Computed values

the barium titanium oxide Ba2Ti6O13 in C2/m was studied in r²SCAN+U, where its density equals 4.74 g cm⁻³ and its energy above the lowest-energy combination of other phases equals -5 meV per atom. A cobalt interstitial in nickel palladium silicide Ni7PdSi8 in P-1 was studied in r2SCAN, where its net cell magnetic moment change ΔM for one added Co atom equals 0.00 μ_B. BaBS3 in P1 was studied in r2SCAN, where its net spin moment equals 0.00 μ_B/atom. Zr4CuN2 in Cmcm (temperature: 1600) was studied in PET-MAD, by classical dynamics at 300 K, where its coefficient of linear thermal expansion (CLTE) at 300 K from MD simulations using a universal machine-learning potential equals 9.0 ppm/K. Within r²SCAN+rVV10, Rb3Br2Cl in P-3m1 is found to have a K_0 of 21 GPa. Within G0W0 from r²SCAN, before the exciton, benitoite-type BaSi4O9 is found to have a calculated QP gap E_g (G₀W₀, no e–h interaction) of 7.65 eV. Within r2SCAN, alpha-MnAs in P63/mmc is found to have a formation energy of -0.45 eV atom⁻¹. As measured, it has a formation enthalpy of -57.3 kJ/mol (kaneite, single crystal, 298.15 K). Ag16PdSn7Se16S8 in P1 was studied in HSE06, where its calculated bandgap equals 0.42 eV. the titanium nitride Ti4N in Pmna was studied in r2SCAN, where its net spin moment equals 0.00 μ_B/atom. the L21 Pd2HfAl(110) surface was studied in r2SCAN (remark: on (110), C next to Hf, H to Hf and Pd), where its r²SCAN barrier height ΔE‡ for dissociating adsorbed CH4 equals 0.70 eV, its activation barrier E_a for dissociative adsorption of CH4(g) calculated with the r2SCAN functional equals 0.356 eV, its energy of dissociatively adsorbed CH4 with adjacent fragments, using the r²SCAN functional equals -0.45 eV and its E_TS(CH4 dissociation, r²SCAN) equals 0.36 eV. TlHP2O7 in P21/c was studied in r²SCAN+rVV10, where its shear modulus of elasticity equals 18 GPa and its elastic modulus (E) equals 45 GPa. Within r²SCAN+rVV10, the iron cobalt germanide Fe6CoGe in R-3m is found to have a shear modulus of elasticity of 72 GPa and an elastic modulus (E) of 190 GPa. SiSe in Pmma was studied in r²SCAN+rVV10, where its volume per atom equals 26.5 A^3/atom. The (310) surface of Cd3O2S in Cmc21 was studied in r2SCAN, where its E_surf equals 0.70 J/m^2. Within r2SCAN, ErPdGa2 intermetallic in Cmcm (remark: 4f moments left out) is found to have a net spin moment of 0.00 μ_B/atom. Within r²SCAN+U, a (100)-oriented surface of strontium nickel tungsten oxide Sr2NiWO6 in I4/m is found to have a valence band maximum below the vacuum level of 6.02 eV.